{"compound": "AlAs4In3", "space_group": "#215", "system": "vanadium substituting for Al, alloy with ordered site occupancies", "method": "r2SCAN+rVV10", "distance from the V atom to its nearest neighbour, As (charge +1) [Å]": 2.43, "displacement of the V atom from the lattice site (charge +1) [Å]": 0.01, "distance from the V atom to its nearest neighbour, As (charge 0) [Å]": 2.48, "displacement of the V atom from the lattice site (charge 0) [Å]": 0.01}